Computed values

La2O3(01-11) (P-3m1) on GeSb2Te4(0001) (R-3m); r2SCAN+rVV10 with HSE06 band edges; ΔEv (La2O3 relative to GeSb2Te4): -1.61 eV; ΔEc (La2O3 relative to GeSb2Te4): 3.43 eV